Simulation summary

Formula, System, Method, Remark, Result
pristine Ru(0001), "band of the symmetric Ru-O stretch of OH bonded to three Ru (mixed with the skeletal bend at Ru bonded to O and 9 Ru; one mode per cell) at the reacting site after the step H2O → OH* + H* (H2O dissociates at a bond to H), 1.0 nm² cell", DFT-PBEsol, the product may have lower forms, avg. bond length (stretching bonds) 2.154 Å
amorphous SiO2 with 4.1 OH per nm², "band of the C-C stretch of CH bonded to two C (mixed with the bend of CH bonded to two C; the 2nd highest in wavenumber of 4 such; one mode per cell) at the reacting site after the step O-H* + SiPh(OMe)3 → O-SiPh(OMe)2* + MeOH, 1.5 nm² cell", DFT-PBEsol, "one small patch, and a learned potential made the glass; the product may have lower forms", avg. bond length (stretching bonds) 1.396 Å
otherwise H-covered Si(001)-2×1, "band of the antisymmetric Si-H stretch of SiH3 bonded to Si (one mode per cell) at the reacting site after the step Si2H6(g) → SiH3* + SiH3* (at neighbouring atoms of two dimers in one row (bare Si and bare Ge)), 2.4 nm² cell", r2SCAN+rVV10, the product may have lower forms, avg. bond length (stretching bonds) 1.485 Å; bond-projected interatomic force constant in Cartesian coordinates 16.6 eV/Å²
bare m-HfO2(-111), "band of the Mo-O stretch of O bonded to Hf and Mo (the lower in wavenumber of 2 such; one mode per cell) at the reacting site after the step MoO2Cl2 → MoO2Cl* + Cl*, 1.3 nm² cell", DFT-PBEsol, the product may have lower forms, avg. bond length (stretching bonds) 1.763 Å
otherwise clean GaN(10-10), "band of the antisymmetric Ga-N stretch of NH bonded to three Ga (mixed with the skeletal bend at NH bonded to three Ga; one mode per cell) at the reacting site before the step H* + H* → H2(g) (at two bonded surface atoms (Ga-H and N-H)), 1.3 nm² cell", rev-vdW-DF2, -, avg. bond length (stretching bonds) 1.978 Å
AlN(0001) covered by 3/4 ML OH + 1/4 ML H2O at Al atop sites, "band of the O-H stretch of hydrogen-bonded OH2 bonded to Al (the 2nd highest in wavenumber of 6 such; one mode per cell), 1.0 nm² cell", rev-vdW-DF2, the slab has an unscreened polarization field, avg. bond length (stretching bonds) 1.019 Å
clean Si0.5Ge0.5(001)-2×1, "band of the Si-H stretch of SiH bonded to Ge and two Si (one mode per cell) at the reacting site after the step AsH3(g) → AsH2* + H* (at the two atoms of one dimer (bare Si and bare Si)), 2.5 nm² cell", r2SCAN+rVV10, the product may have lower forms, avg. bond length (stretching bonds) 1.491 Å; bond-projected interatomic force constant in Cartesian coordinates 16.2 eV/Å²
clean (100) face of germanium with p(2×2)-ordered buckled dimers, "band of the Ge-Cl stretch of Cl bonded to Ge (one mode per cell) at the reacting site after the step HfCl4 → HfCl3* + Cl*, 1.3 nm² cell", DFT-PBEsol, the product may have lower forms, avg. bond length (stretching bonds) 2.205 Å
"InP(100)-(2×2), ending in P dimers with one H each", "band of the P-H stretch of PH bonded to two In and P (4 modes per cell), 1.4 nm² cell", DFT-PBEsol, -, avg. bond length (stretching bonds) 1.429 Å
"TiN(111), with a full layer of O in the places of the next N", "band of the antisymmetric Ti-O stretch of O bonded to three Ti (22 modes per cell), 0.9 nm² cell", r2SCAN+rVV10, an idealized termination, avg. bond length (stretching bonds) 1.957 Å; bond-projected interatomic force constant in Cartesian coordinates 3.6 eV/Å²
"fluorinated α-Al2O3(0001), with 5.1 terminal F and 5.1 bridging F per nm²", "band of the Al-F stretch of F bonded to Al (mixed with the motion of the slab's own bonds; 7 modes per cell), 1.4 nm² cell", r2SCAN+rVV10, -, avg. bond length (stretching bonds) 1.628 Å; bond-projected interatomic force constant in Cartesian coordinates 31.1 eV/Å²
clean β-Si3N4(0001) slab, "band of the symmetric C-H stretch of CH3 bonded to C (3 modes per cell) at the reacting site after the step Hf(NEtMe)4 → Hf(NEtMe)3* + NEtMe*, 1.5 nm² cell", DFT-PBEsol, the product may have lower forms, avg. bond length (stretching bonds) 1.104 Å
a-InGaZnO4 terminated by OH at an areal density of 6.9 nm⁻², "band of the O-H stretch of OH bonded to Ga and In (2 modes per cell), 1.2 nm² cell", DFT-PBEsol, "one small patch, and a learned potential made the glass", avg. bond length (stretching bonds) 0.974 Å
"stepped 4H-SiC(0001) (bilayer steps, H-covered)", "band of the C-H stretch of CH bonded to three Si (one mode per cell) at the reacting site before the step H* + H* → H2(g) (at an atom of a step's edge and the lower terrace's nearest (C-H and Si-H); with very narrow terraces), 2.6 nm² cell", DFT-PBEsol, -, avg. bond length (stretching bonds) 1.110 Å